Computed values

[PBEsol] InNi₂Sn₂ (space group Pmmn, No. 59), (100) surface, 6.6 Å thick film: density of states within about 0.2 eV of the Fermi level = 0.504 states/eV per atom
[PBEsol] As₄Ca₃Pd₂ (space group C2/m, No. 12): density of states within about 0.2 eV of the Fermi level = 0.312 states/eV per atom
[r2SCAN] Ba₅CaMg₄ (space group P4/mmm, No. 123), (110) surface, 12.2 Å thick film: density of states within about 0.2 eV of the Fermi level = 1.129 states/eV per atom
[HSE12] GeTa (space group P2₁3, No. 198), (001) surface, 12.7 Å thick film: density of states within about 0.2 eV of the Fermi level = 0.262 states/eV per atom